Simulation summary

V_In + H near the interface of a-HfO2 on a-In2O3, 0.8 Å into the amorphous In2O3 from interface 1 by TASK (remark: one site in one model; a metastable level in HSE06; the glass itself may hold the carrier; involves a charge at which the stack's own anions bond to each other; the same calculation in HSE06 missed its lab check) → transition level above valence band of amorphous In2O3 (+2/+1) 0.63 eV